DFT results

Task: estimate the r2SCAN result for Zn₄NbTi (No. 216) (biaxial ε∥ = -1.5%, (001) plane).
Answer: density 7.713 g/cm^3, nearest-neighbor distance averaged over all atoms 2.602 Å, shortest Nb nearest-neighbour distance 2.896 Å, longest Nb–neighbour distance in the first coordination sphere 3.042 Å and (001) out-of-plane strain 1.095 %

Q: What does HSE06+D3 give for C12H12Se4 (C2/m) (at 4.5 GPa)?
A: The density is 2.863 g/cm^3, the nearest-neighbor distance averaged over all atoms is 1.241 Å and the mean first-shell distance at the Se site is 1.847 Å.

Task: estimate the r2SCAN+rVV10 result for SnPtSe₃ (No. 1) (ordered, space group Cm).
Answer: density 7.696 g/cm^3 and nearest-neighbor distance averaged over all atoms 2.532 Å

Task: estimate the HSE06 result for NbLu₂LiO₆ (No. 14).
Answer: density 7.749 g/cm^3, nearest-neighbor distance averaged over all atoms 2.022 Å, a 5.256 Å, unit cell dimension b 5.504 Å, lattice constant c 9.433 Å and ∠(a, c) of the conventional cell 121.0 degrees